DFT results

| formula | symmetry | system | method | remark | result |
|---|---|---|---|---|---|
| a-InGaZnO4 obtained at a quenching rate of 270 K ps⁻¹ | - | In atom (with a share of the trapped electrons; neighbours O at 2.14, 2.24, 2.25 and 2.29 Å; nearest metal Ga at 2.77 Å; 2.11 Å from the defect) at an O vacancy holding one H (charge -1; as H on metal; the missing O was bonded to 1 In, 1 Ga and 2 Zn; nearest metals Ga at 1.7 Å, Zn at 1.9 Å, In at 2.1 Å, Zn at 2.2 Å and Zn at 3.4 Å) | r2SCAN ΔSCF | not checked against measurements; a learned potential made the glass; metals trap two of the electrons, and in HSE06 such forms are almost never as stable as charge +1; without the cell's charged background, about 0.2 eV higher per unit of positive charge | In 3d BE shift vs. mean In BE of the defect-free film -0.09 eV |
| reaction Hf(HN(CH3)2)(N(CH3)2)2(NH2)* → Hf(N(CH3)2)2(NH2)* + HN(CH3)2* on Hf/N-terminated HfN(100) | - | - | harmonic transition-state theory on r2SCAN+rVV10//rev-vdW-DF2 | the same calculation in rev-vdW-DF2 missed its lab check on barriers; the barrier may be far too high, as the top wasn't joined to the reactant; no saddle, as the path falls straight to the products | log10(k_1/s⁻¹), forward step, T = 200 °C 6.2; log10(k_1/s⁻¹), forward step, T = 300 °C 7.7; log10(k_1/s⁻¹), forward step, T = 400 °C 8.7; 300 °C reverse rate constant per site at unit coverages, log10(k/s⁻¹) 6.3 |
| Re | P6_3/mmc | freestanding 2.23 nm (0001) film, 10-atomic-layer-thick film | PBEsol on rescaled r2SCAN geometries | this method missed its lab check on elements' work functions | electron work function 5.03 eV |
| rutile TiO2 | P4_2/mnm | titanium-site manganese (Mn_{Ti}), overall spin moment 4 μB when the defect charge is -1, 5 μB when it is -2 | HISS | depends on the cell's size; the host also self-traps holes; such values missed their lab check | vertical luminescence energy for valence-band hole capture, initial defect charge -2 1.27 eV |
| OH-covered wurtzite ZnO(0001) with 5.6 bridging OH groups per nm² | - | reaction OH* + N2H4 → NHNH2* + H2O (surface group's replacement), surface cell area 1.08 nm² | r2SCAN+rVV10 | the polar slab has an unscreened field | Bader partial charge of the reacting oxygen atom at the transition state -1.27 e; Bader partial charge of the reacting nitrogen atom at the transition state -0.82 e; Bader partial charge of the reacting hydrogen atom at the transition state 0.56 e |
| HfO2 (polar orthorhombic, Pca2_1) with Mg on 3.12% of cation sites and O-site vacancies of which 1.56% of O sites are compensating and 3.12% uncompensated | - | σ = 0, Hf31MgO61 SQS (one configuration), monodomain, direction 1 = longest axis, direction 3 = +P defined from the fluorite structure | DFT-PBEsol | not checked against measurements | elastic constant C44 83 GPa; elastic constant C55 81 GPa; elastic constant C66 119 GPa |
| a-Si2N2O bearing 1.7 NH2, 3.4 OH and 3.4 NH nm⁻², after adsorption of 6.8 HCl nm⁻² | - | surface unit cell of 1.18 nm² | r2SCAN+rVV10 | a rebuilt layer, which a real surface needn't reach; one patch of a glass that a learned potential made; the starting surface has a lower form | mean Bader charge of added Cl bonded to 1 Si -0.78 e; mean Cl-Si bond length for added Cl bonded to 1 Si 2.037 angstrom |
| reaction CoCp2* → Co(Cp)* + (Cp)* on Co/Si-terminated CoSi(100) precovered with 20.5 Co per nm² | - | 1.56 nm² surface supercell | RPBE//rev-vdW-DF2 | may include the slab's own magnetism; the path may rise further; only an estimate, as no saddle converged | energy of the activated complex relative to the reactant in the gas phase 1.40 eV |
| Ta2N | P-3m1 | freestanding 0.71 nm (10-10) film, 8 atomic planes, both surfaces truncated at the Ta plane 0.89 Å above the next Ta plane | PBEsol + non-self-consistent spin-orbit coupling on rescaled r2SCAN geometries | functionals differ widely on its moments | density of states at the Fermi level 0.730 states/(eV atom) |
| InP(110) (clean surface) | - | F atom (bonded to 2 In of the surface; one of 2 alike) of reacted ClF3 (split into Cl (on In and P), 2 × F (on In) and F (on P)), surface concentration Γ = 0.68 nm⁻² | PBEsol ΔSCF on r2SCAN+rVV10 geometries | not checked against measurements; other products may be lower | F 1s binding energy shift with respect to the mean F bonded to Cl in the free ClF3 molecule (3 atoms) -4.27 eV |
| the aqueous reaction NH2OH + SiH4 → SiH3(ONH2) + H2 | - | undissociated molecules at 1 mol/L in pure water, no explicit solvent | PBE0-D3(BJ)/SMD//B3LYP-D4 | checked against only a few measurements | free-energy change ΔG from reactants to products at 25 °C -37.4 kJ/mol |
| Pt(CH2CHCH2)2 + H2O → PtH(CH2CHCH2)2(OH) (gas phase, oxidative addition) | - | - | ωB97X-D3(BJ) | - | net charge on the Pt atom in reactant 1 by Hirshfeld partitioning 0.27 e; r(O-H) for the reacting bond of reactant 2 0.96 angstrom; MBO(O–H) for the reacting bond in the second reactant 1.00; Hirshfeld charge on O in the second reactant -0.33 e |
| a-In–Ga–Zn–O with cation ratio In:Ga:Zn = 1:4:1 | - | H atom (of a hydroxyl; nearest O at 0.974 and 2.26 Å; its O has Ga at 1.93 Å (which has 4 O), In at 2.21 Å (5 O)) at interstitial H (charge +1; as a hydroxyl; nearest metals Ga at 2.4 Å, Ga at 2.6 Å, In at 2.6 Å, Zn at 2.8 Å and In at 3.3 Å) | HSE06 on r2SCAN geometries | such values missed their lab check, which had only other elements; a learned potential made the glass; includes a lasting rearrangement of the glass | NQCC C_Q for ²H 0.274 MHz; asymmetry parameter η of the electric field gradient tensor 0.07 |
| MoO2Br2 on the Si-terminated (112) surface of tetragonal MoSi2 bearing 6.5 CH3 species per nm² | - | 1.24 nm² surface supercell | r2SCAN+rVV10//rev-vdW-DF2 | the same calculation in rev-vdW-DF2 missed its lab check on clean surfaces; the surface itself rearranges; the layer rearranges into a higher form than its reference, and a lower one may exist; it may split as it lands; an adsorbed state may be short-lived; the layer has a lower arrangement that the search missed; may include a further rebuilding of the surface | change in adsorption energy relative to the clean surface (positive = weaker binding) 1.47 eV |
| threefold-coordinated Ge atom bonded to two Ge and one O, close to the SiO2/Ge(001) interface | - | 0.6 Å into the Ge from interface 1, total charge 0, reaction: Ge• + H2 → Ge-H + H | r2SCAN+rVV10 | one path at one site in one model; not checked against measurements | reaction energy referenced to isolated reactants, with the products fully separated 1.48 eV |
| sapphire (Al2O3) | - | aluminum-site carbon complexed with a missing oxygen atom (C_{Al}–v_{O}), spin magnetic moments of 0 and 1 μB in charge states +1 and 0, respectively, metastable in charge state 0 | HISS | one charge is never the lowest (negative U); such values missed their lab check | PL band width W(0 K) for electron capture by the +1 state 0.85 eV; emission FWHM at 0 K for hole capture in charge state 0 0.87 eV |
| amorphous In-Ga-Zn oxide (In:Ga:Zn = 1:1:4) | - | Zn atom (neighbours O at 1.97, 2.00 and 2.00 Å; H at 1.67 Å; nearest metal Zn at 3.02 Å; 1.67 Å from the defect) at an O vacancy holding two H (charge 0; as two H on metals; the missing O was bonded to 2 In and 2 Zn; nearest metals In at 2.0 Å, Zn at 2.1 Å, Zn at 2.2 Å, In at 2.9 Å and Ga at 3.1 Å) | DFT (r2SCAN) | such values missed their lab check; a learned potential made the glass | nuclear quadrupole coupling constant C_Q of ⁶⁷Zn 16.2 MHz; asymmetry parameter η of the electric field gradient tensor 0.87 |
| N_i in bcc Mo at the asymmetric Σ75 GB (3 -4 0)/(2 -11 10), 52.2° | - | stability rank 133 (of 147 sites, from the most stable down) by ML interatomic potential, 0.67 solute atoms per nm² of area | DFT-PBEsol | not checked against measurements | segregation energy E_seg, referenced to the lowest-energy site in bulk Mo (negative means segregation is favorable) -0.05 eV |
| hexagonal La2O3 | - | oxygen-site nitrogen complexed with lanthanum-site strontium (N_{O}–Sr_{La}), Q = +3, O site with 4 nearest neighbours, C1 (near-Cs) symmetry | PBEsol at r2SCAN's lattice | - | mean separation of the defect's nitrogen atom from 2 neighbouring oxygen atoms 1.362 angstrom |
| pristine rutile GeO2(110) after substitution of 2 Br for each of 3.7 O/nm² | - | surface unit cell of 1.07 nm² | HSE06//r2SCAN+rVV10 | a rebuilt layer, which a real surface needn't reach; sensitive to the slab's thickness; this coverage is unstable against its neighbours, or a lower structure was missed | vacuum potential energy step change from the unmodified surface, relative to the deep-slab potential 0.00 eV |
| interstitial H near the a-HfO2/a-SiO2 interface | - | amorphous HfO2 layer, 0.8 Å away from interface 1, bonded to 1 oxygen when the charge is +1 and to 2 hafnium when it is -1 | HISS | one site in one model; the H stays a proton, with its electrons on the stack's own atoms; the same calculation in HSE06 missed its lab check | effective correlation energy U_eff at charge state 0 -2.49 eV |
| bare tetragonal W2N(001), of the β-Mo2N type | - | etch step HF(g) → F (on 1 W) + H (on 1 N) (HF splitting its H-F bond, starting over W and N), surface unit cell of 1.46 nm² | r2SCAN+rVV10 | the surface is metastable, as it has a lower form | change in zero-point energy from the separated reactants to the transition state -0.04 eV; ΔE_ZPE for the reaction, from isolated reactants to product 0.12 eV |
| *Ta(CH3)3Cl2 decomposition to *Ta(CH3)2Cl2 + *CH3 over the Si-terminated (10-12) facet of TaSi2 already covered by 6.5 I adatoms per nm² | - | 1.53 nm² surface supercell | rev-vdW-DF2 | this method missed its lab check on clean surfaces' barriers; the surface itself rearranges; the layer rearranges into a higher form than its reference, and a lower one may exist; the search may have missed a lower arrangement of the layer; only an estimate, as no saddle converged | energy of the activated complex relative to the reactant in the gas phase 1.34 eV |
| hydrogen interstitial (H_i) in amorphous In-Sn oxide with In:Sn = 1:1 | - | net charge -1, hydroxide with In–O = 2.18 and 2.20 Å, Sn–O = 2.20 Å, shortest noncovalent H···O distance 1.78 Å | DFT (r2SCAN) | a learned potential made the glass; this method's wavenumbers just missed their lab check | calculated harmonic O-H stretch frequency 3161 1/cm; O-H bond length 0.996 angstrom; Bader charge of H 0.63 e |